First-principles data

Within HSE06, S substituting for O in Cd$_2$P$_6$O$_{17}$ [#14] (site 4e at 0.45 0.64 0.58) (remark: By its imaginary polar vibration the perfect crystal would distort at 0 K, and these numbers are for the undistorted form) is found to have a transition level above valence band (+2/0) of 1.36 eV and a transition level below conduction band (+2/0) of 5.09 eV.

Within r2SCAN with HSE06 band edges, Br substituting for Se in AgCu$_2$PSe$_4$ [#121] (remark: further charges may be stable) is found to have a transition level above valence band (0/-1) of 0.69 eV and a transition level below conduction band (0/-1) of 0.56 eV.

A N-on-O antisite defect in Al$_{17}$O$_{21}$N$_3$ [#1] (site 1a at 0.15 0.9 0.17) was studied in HSE06 (remark: further charges may be stable), where its transition level above valence band (0/-1) equals 1.00 eV and its transition level below conduction band (0/-1) equals 4.87 eV.

Within HSE06, a Ga-on-Zn antisite defect in ZnGaAlO$_4$ [#74] is found to have a transition level above valence band (+1/0) of 5.05 eV and a transition level below conduction band (+1/0) of 0.05 eV.

Zr on Y's site in Y2Mo3O12 [Pba2] (site 4c at 0.19 0.5 0.47) was studied in r2SCAN with HSE06 band edges (remark: further charges may be stable), where its transition level above valence band (+1/0) equals 3.72 eV and its transition level below conduction band (+1/0) equals 1.31 eV.

A Sn-on-Zn antisite defect in kesterite-type Cu$_2$ZnSnSe$_4$ was studied in HSE06 (remark: further charges may be stable), where its transition level above valence band (+2/+1) equals 0.56 eV and its transition level below conduction band (+2/+1) equals 0.43 eV.

N substituting for S in As$_2$SeS$_2$ [#14] (site 4e at 0.37 0.63 0.38) was studied in HSE06, where its transition level above valence band (+2/+1) equals 0.07 eV, its transition level below conduction band (+2/+1) equals 1.73 eV, its transition level above valence band (+1/0) equals 0.07 eV, its transition level below conduction band (+1/0) equals 1.72 eV, its transition level above valence band (0/-1) equals 0.60 eV and its transition level below conduction band (0/-1) equals 1.19 eV.

H at an interstitial site in ScGa$_3$N$_4$ [#8] was studied in r2SCAN with HSE06 band edges, where its transition level above valence band (+1/-1) equals 2.74 eV and its transition level below conduction band (+1/-1) equals 0.65 eV.

The Se self-interstitial in Zr$_2$SeS$_3$ [#12] was studied in DD-RSH-CAM (remark: further charges may be stable), where its transition level above valence band (0/-2) equals 1.34 eV and its transition level below conduction band (0/-2) equals 0.16 eV.

Within HSE06, Ti substituting for Si in beta-Si$_3$N$_4$ is found to have a transition level above valence band (0/-1) of 3.60 eV, a transition level below conduction band (0/-1) of 2.18 eV, a transition level above valence band (-1/-2) of 5.40 eV and a transition level below conduction band (-1/-2) of 0.38 eV.

Within r2SCAN with HSE06 band edges, Zr on Y's site in scheelite-type YVO4 [I41/a] (remark: further charges may be stable) is found to have a transition level above valence band (+1/0) of 3.37 eV and a transition level below conduction band (+1/0) of 1.03 eV.

Within HSE06, a complex of F substituting for O and a missing In atom in c-In$_2$O$_3$ (remark: the host may rearrange around F_O–v_In(+1)) is found to have a transition level above valence band (+1/-2) of 1.81 eV and a transition level below conduction band (+1/-2) of 0.80 eV.

Within r2SCAN with HSE06 band edges, Ni substituting for Zn in Zn$_2$GeSiN$_4$ [#82] (site 2c at 0 0.5 0.25) is found to have a transition level above valence band (+1/0) of 1.14 eV, a transition level below conduction band (+1/0) of 2.86 eV, a transition level above valence band (0/-1) of 3.31 eV and a transition level below conduction band (0/-1) of 0.69 eV.

S on Ge's site in beta-GeS2 [P21/c] (site 4e at 0.34 0.5 0.7) was studied in HSE06 (remark: further charges may be stable), where its transition level above valence band (+2/+1) equals 0.04 eV, its transition level below conduction band (+2/+1) equals 3.43 eV, its transition level above valence band (+1/0) equals 1.25 eV, its transition level below conduction band (+1/0) equals 2.21 eV, its transition level above valence band (0/-2) equals 2.48 eV and its transition level below conduction band (0/-2) equals 0.99 eV.

Within r2SCAN+rVV10 with HSE06 band edges, Cr on Sc's site in BaCuScTe2Se [Cmcm] is found to have a transition level above valence band (0/-1) of 0.77 eV and a transition level below conduction band (0/-1) of 0.24 eV.

Within HSE06, Si on B's site in RbZn4(BO3)3 [P2/c] (site 4g at 0.19 0.15 0.95) is found to have a transition level above valence band (+1/-1) of 3.55 eV and a transition level below conduction band (+1/-1) of 1.21 eV.

Within HSE06, a missing O atom in La$_2$Si$_2$O$_7$ [#12] (site 2c at 0 0 0.5) (remark: further charges may be stable) is found to have a transition level above valence band (+2/0) of 4.37 eV and a transition level below conduction band (+2/0) of 1.85 eV.

Within PBE0, a complex of Cl substituting for O and a missing Al atom in alpha-Al$_2$O$_3$ (remark: Cl_O–v_Al(+2) can rearrange into a lower defect; Cl_O–v_Al can rearrange into a lower defect) is found to have a transition level above valence band (+2/+1) of 1.33 eV.

Within r2SCAN with HSE06 band edges, Sb substituting for Ge in Ag$_2$HgGeS$_4$ [#7] (remark: further charges may be stable) is found to have a transition level above valence band (+1/-1) of 1.18 eV and a transition level below conduction band (+1/-1) of 0.35 eV.

Within r2SCAN with HSE06 band edges, interstitial La in Ba4La3F17 [P1] is found to have a transition level above valence band (+3/+2) of 6.01 eV and a transition level below conduction band (+3/+2) of 2.26 eV.

The F self-interstitial in GaF$_3$ [#167] was studied in r2SCAN with HSE06 band edges, where its transition level above valence band (+1/0) equals 1.79 eV, its transition level below conduction band (+1/0) equals 5.96 eV, its transition level above valence band (0/-1) equals 3.84 eV and its transition level below conduction band (0/-1) equals 3.91 eV.

Within r2SCAN with HSE06 band edges, a missing Ga atom in CaGa$_2$O$_4$ [#33] (site 4a at 0.15 0.24 0.35) (remark: further charges may be stable) is found to have a transition level above valence band (+3/+2) of 0.46 eV, a transition level below conduction band (+3/+2) of 4.41 eV, a transition level above valence band (+2/+1) of 1.08 eV, a transition level below conduction band (+2/+1) of 3.79 eV, a transition level above valence band (+1/-1) of 2.33 eV and a transition level below conduction band (+1/-1) of 2.54 eV.

Within DD-RSH-CAM, interstitial Cu in Te [R-3] is found to have a transition level above valence band (+1/-1) of 0.47 eV and a transition level below conduction band (+1/-1) of 0.23 eV.

Te vacancy in MgGeTe2 [R-3m] was studied in DD-RSH-CAM (remark: further charges may be stable), where its transition level above valence band (+2/0) equals 0.46 eV and its transition level below conduction band (+2/0) equals 0.05 eV.